| Compound | Symmetry | Case | Functional | Result | experiment |
|---|---|---|---|---|---|
| CuNi | - | (101)-oriented slab, ~8 Å thick ({111} of the parent cubic lattice) | LDA | lattice constant a 2.441 Å; lattice constant b 4.271 Å; mean distance to the nearest neighbour 2.406 Å; height between the outermost atoms 6.041 Å | - |
| magnesium silicide (Mg$_{2}$Si) | No. 225 | (110)-oriented surface, 4.5 Å thick layer | RPBE | calculated smallest direct gap 0.602 eV | bulk Mg2Si (Fm-3m): smallest direct gap 2.17 eV |